Simulation summary

| Compound | Space group | System | Method | Remark | Result |
|---|---|---|---|---|---|
| SnSi₅ | P3m1, trigonal | neutral antisite silicon on the tin sublattice (SiSn) (site 1 of 2), supercell of 36 atoms, under tin-rich conditions | OFR2 | doubtful: it includes the strain energy of another functional's geometry | energy of formation -0.7 eV |
| YIr2O6 | P-31m | (11-20) surface, 5.2 Å film | r²SCAN | not the ground state | mean nearest-neighbour distance 1.933 angstrom; distance between the top and bottom atomic planes of the slab 4.404 angstrom; shortest interatomic distance 1.838 angstrom |
| Al₂Zn₂Mg₇ | C2/m, monoclinic | - | r²SCAN | - | unit cell dimension a 7.357 angstrom; cell length b 8.224 angstrom; c-axis length 7.424 angstrom; volumetric mass density 2.742 g/cm3; mean nearest-neighbour distance 2.778 angstrom; β (conventional cell) 106.9 deg |
| Sr3CoC3N3 | P63/m | (0001) surface, 5.3 Å film | r²SCAN+rVV10 | - | CBM depth below vacuum 1.7 eV |